Crystal; System; Method; Remark; 0 K thermochemical limit for the reaction [eV]
the gas-phase dissociative ionization e⁻ + NbCl4(OSiMe3) → NbCl4 + OSiMe3⁺ (rearranged) + 2 e⁻; -; B2GP-PLYP-D3(BJ)//ωB97X-D3(BJ); not checked against measurements; 10.23
the gas-phase dissociative ionization e⁻ + InCl2(hmds) → InCl(hmds) + Cl⁺ + 2 e⁻; hmds: bis(trimethylsilyl)amido; B2GP-PLYP-D3(BJ)//ωB97X-D3(BJ); not checked against measurements; 16.73
gas-phase dissociative ionization e⁻ + V(SiMe3)Cl3 → VCl3 + SiMe3⁺ + 2 e⁻; -; PBE0-D3(BJ)//ωB97X-D3(BJ); not checked against measurements; 7.87
gas-phase dissociative ionization e⁻ + CuCp(OH2) → CuCp⁺ + H2O + 2 e⁻; -; CCSD(T)//ωB97X-D3(BJ); not checked against measurements; 8.58